Calculated properties

Task: estimate the optB88-vdW//r2SCAN+rVV10 result for ethanol adsorbed on amorphous Al2O3 surface bearing 7.2 OH groups per nm² (1.11 nm² surface unit cell) (remark: not checked against measurements; one patch of a glass that a learned potential made; the slab has a lower form).
Answer: ΔE_ads for the molecularly adsorbed state (negative = stable) -1.17 eV

Task: estimate the r2SCAN+rVV10 on r2SCAN geometries result for an extra Li atom in amorphous SiO2 with one OH group to six Si (Fermi level at mid-gap) (remark: not checked against measurements; the glass is a bond-switching model).
Answer: equilibrium charge state 1 e

Task: estimate the r2SCAN with HSE06 band edges result for interstitial Mo in Pb2ZrTiO6 (space group R3m) (remark: a lower state may be missing; a charge may not be stable; such peaks were too low in GaN).
Answer: free-to-bound emission peak (radiative hole capture, initial q = +3) 0.94 eV

Task: estimate the r2SCAN+rVV10//rev-vdW-DF2 result for Si-terminated TiSi(210) (lattice constants b < c < a) with adsorbed SiH2N(CH3)2 (remark: the same calculation in rev-vdW-DF2 missed its lab check).
Answer: ΔE_f [CH4(g)/NH3(g)/SiH4(g)/H2(g) reference] 0.15 eV

Task: estimate the r2SCAN+rVV10 result for wurtzite GaN co-doped with Zn (25% of cation sites) and Mo (8.33% of cation sites) (fully relaxed, single Ga32Zn12Mo4N48 SQS).
Answer: density 6.019 g/cm³

Task: estimate the ωB97M-V/SMD//B3LYP-D4 result for the aqueous reaction H2O + GeH(SiH3)3 → GeH(OH)(SiH3)2 + SiH4 (undissociated molecules at 1 mol/L in pure water, no explicit solvent) (remark: checked against only a few measurements).
Answer: G(products) − G(reactants) at 25 °C 6.5 kJ mol⁻¹ and electronic energy of reaction 24.3 kJ mol⁻¹

Task: estimate the transition-state theory on r2SCAN+rVV10 result for HfCl4 adsorbed on a full inhibitor layer of benzotriazole (bound by benzotriazole + NH2* → C6H4N3* + NH3; 3.4 per nm²) on amorphous Si3N4 with 4.3 NH2 and 4.3 NH per nm² (1.16 nm² cell, gas at 10 Pa) (remark: not checked against measurements; one patch of a glass that a learned potential made; the slab has a lower form; with estimated vibrations).
Answer: lg θ_eq for molecular adsorption at 250 °C, with no reactions considered -7.1

Q: What does scalar-relativistic r2SCAN give for an isolated pair of neutral Al and Hg atoms (lowest electronic state found, relative to the separate atoms) (remark: not checked against measurements)?
A: The E_int at R = 2 Å is 1.521 eV, the E_int at R = 2.2 Å is 0.268 eV, the E_int at R = 2.4 Å is -0.236 eV and the E_int at R = 2.6 Å is -0.390 eV.

Q: What does B3LYP-D4/C-PCM give for the fifth transition state in the aqueous cleavage of the Si-N bond of Si(NH2)3-NHSi(CH3)3 (a cluster model of SiCN) by H3PO4 (3 further explicit waters, etchant at 1 mol/L, associative path; at this point: H transfer)?
A: The distance between the central Si and the leaving N is 1.713 Å and the magnitude of the imaginary wavenumber is 859 1/cm.

Q: What does optB88-vdW//rev-vdW-DF2 give for the *Al(CH3CH(CH2)CH3)2 + *TiF4 → *Al(CH3CH(CH2)CH3)2F + *TiF3 step over the Al-terminated γ-TiAl (110) facet (remark: this method puts whole depositions too far uphill)?
A: The energy of reaction with all species adsorbed separately is 0.42 eV.

Task: estimate the r²SCAN result for an O atom (bonded to 3 In and 1 Ga; 3.86 Å from the defect) at interstitial H (charge -1; as a hydroxyl; nearest metals Zn at 2.3 Å, Zn at 2.4 Å, Ga at 2.5 Å, In at 2.7 Å and In at 3.0 Å) in non-crystalline In–Ga–Zn oxide with [In]:[Ga]:[Zn] = 1:2:1 (remark: such values missed their lab check; a learned potential made the glass; metals trap two of the electrons, and in HSE06 such forms are almost never as stable as charge +1).
Answer: C_Q(¹⁷O) 2.14 MHz and EFG tensor asymmetry 0.53

Task: estimate the r²SCAN result for an O atom (bonded to 1 In, 1 Ga and 2 Zn; 3.28 Å from the defect) at an O vacancy (charge 0; the missing O was bonded to 1 In and 3 Zn; nearest metals In at 1.5 Å, Zn at 1.5 Å, Zn at 2.4 Å, Zn at 2.9 Å and In at 3.5 Å) in amorphous In-Ga-Zn oxide (In:Ga:Zn = 5:1:6) (remark: not checked against measurements; a learned potential made the glass; it may ionize in a larger cell; with the core hole its sign may differ).
Answer: initial-state contribution to the O 1s binding energy shift from the average over O atoms in the defect-free film 0.22 eV and initial-state O 1s core-level shift (CLS) from the same atom's binding energy in the pristine structure 0.03 eV